Calculated properties

At the PBE level, Li2TaNbO6 (Fm-3m) (remark: doubtful) shows a directionally averaged hole effective mass (harmonic mean) of 1.676 m₀.
At the LDA level, CsCdClI2 (Pmmm) (ε_biax = -1% in the (010) plane) shows a directionally averaged hole effective mass (harmonic mean) of 0.569 m₀.
At the LDA level, Re3S4Cl (P-1) (+3% biaxial strain in the (001) plane, other dimensions held) shows a directionally averaged hole effective mass (harmonic mean) of 1.021 m₀.
According to WC, Cd3SeTe2 (Imm2) (under biaxial strain of +1.5% in the (010) plane, other dimensions fixed) has a directionally averaged hole effective mass (harmonic mean) of 0.136 m₀, an E_strained − E_unstrained of 4.678 meV per atom and an average in-plane normal stress (+ tensile, − compressive) of 1.459 GPa.
At the PBEsol level, Ga5C3N (P63mc) shows a directionally averaged hole effective mass (harmonic mean) of 0.434 m₀.
At the LDA level, Ga3AlP4 (Amm2) (under an applied pressure of 6 GPa) shows a directionally averaged hole effective mass (harmonic mean) of 0.251 m₀.
According to MS2, ScSbO3 (R-3) has a directionally averaged hole effective mass (harmonic mean) of 2.067 m₀.
According to AM05, HfSnSi2O8 (Pm) (ε_biax = +3% in the (001) plane) has a directionally averaged hole effective mass (harmonic mean) of 1.775 m₀.
At the PBE+D3(BJ) level, CaBi2SnO6 (R-3) (under biaxial strain of +1.5% in the (0001) plane, other dimensions fixed) (remark: doubtful) shows a directionally averaged hole effective mass (harmonic mean) of 2.442 m₀.
According to PBE, HfSiC2 (R3m) (uniaxial strain ∥ [1-100]: +1%) (remark: doubtful) has a directionally averaged hole effective mass (harmonic mean) of 1.100 m₀.
According to PBEsol, BiPO4 (Cmcm) has a directionally averaged hole effective mass (harmonic mean) of 0.717 m₀.
At the PBEsol level, Sr2ZrTiO6 (I4/m) (+3% biaxial strain in the (110) plane, other dimensions held) (remark: doubtful) shows a directionally averaged hole effective mass (harmonic mean) of 1.895 m₀.